Calculated properties

Be on the Hf sublattice at the 180° domain boundary on (010) in polar orthorhombic Hf$_{0.5}$Zr$_{0.5}$O$_{2}$ (Pca2_1, No. 29) (with the tetragonal pattern reversed and the polar layers in register, which is locally Pbca, cations ordered in planes that alternate along c, charge -2, defect at (0, 0, 0) of the non-polar parent's cell, one defect per 53 Å² of wall, wall moving with oxygen crossing the cation plane) was studied in r2SCAN on r2SCAN+rVV10 geometries (remark: not checked against measurements; uncorrected for its images' field, which can attract the wall), where its activation energy for the domain wall to step through the defect (easier direction) equals 0.893 eV, its energy barrier for the domain wall to step through the defect in the harder direction equals 0.924 eV, its largest overall uphill energy for the domain wall to get past the defect, easier of the two directions equals 0.914 eV and its ΔE$_{barrier}$ for the DW to pass the defect, overall, harder direction equals 0.924 eV.

Within r2SCAN+rVV10, a vacancy of O at the 180° domain wall on (010) in polar orthorhombic (Pca21) HfO2 (with the tetragonal pattern reversed and the polar layers in register, which is locally Pbca, charge +1, defect at (0.25, 0.75, 0.25) of the non-polar parent's cell, 3-fold O site, one defect per 53 Å² of wall, wall moving with oxygen crossing the cation plane) (remark: not checked against measurements; uncorrected for its images' field, which can attract the wall) is found to have an activation energy for the domain wall to step through the defect (easier direction) of 0.787 eV, an energy barrier for the domain wall to step through the defect in the harder direction of 0.880 eV, a largest overall uphill energy for the domain wall to get past the defect, easier of the two directions of 0.975 eV and a ΔE$_{barrier}$ for the DW to pass the defect, overall, harder direction of 0.976 eV.